DFT results

tetragonal Zr2NbGe2 (P4/mbm) / r2SCAN / bulk modulus 150 GPa
MgBe4Te5 (Cmc21) / r²SCAN+rVV10 / shear modulus 32 GPa / Young's modulus 80 GPa
MnSn2V8WO28 (P-1) / HSE06 / calculated band gap 1.31 eV
tetragonal LaPtGa6 (P4/mmm), (101) slab / r2SCAN / surface energy 1.03 J/m2
monoclinic Co47Si23BH (Pm) / r2SCAN / shear modulus 109 GPa / Young's modulus 282 GPa
monoclinic LiAlSi2N4 (Pc), neutral vacancy on the N sublattice / r2SCAN / change of the net moment by a vacancy 1 μB
monoclinic Fe2GeAs (P21/c) / r2SCAN / shear modulus 78 GPa / Young's modulus 192 GPa
cubic CdTe2 (Pa-3) / r²SCAN+rVV10 / shear modulus 18 GPa / Young's modulus 47 GPa